Q: What does r2SCAN meta-GGA give for the (100) surface of IrGa3 (P42/mnm) (ending in 2 Ga over 2 Ga and Ir)?
A: The workfunction is 4.44 eV.

Q: What does r2SCAN meta-GGA give for the (111) surface of FeIr$_{7}$ (Fm$\bar{3}$m, #225) (4 Ir termination above FeIr$_{3}$)?
A: The workfunction is 5.47 eV.